* CaRu₂O₆ in P3̄1m: r2SCAN meta-GGA mean phonon frequency (Ca) 190 cm-1, mean phonon frequency (Ru) 248 cm-1, mean phonon frequency (O) 439 cm-1
* InAsS in P2₁/m: r2SCAN+rVV10 mean phonon frequency (In) 100 cm-1, mean phonon frequency (As) 154 cm-1, mean phonon frequency (S) 213 cm-1
* YbGa in Pm3̄m: r2SCAN meta-GGA mean phonon frequency (Yb) 78 cm-1, mean phonon frequency (Ga) 117 cm-1
* LaNi₂In in Pmma: r2SCAN meta-GGA mean phonon frequency (La) 99 cm-1, mean phonon frequency (Ni) 151 cm-1, mean phonon frequency (In) 111 cm-1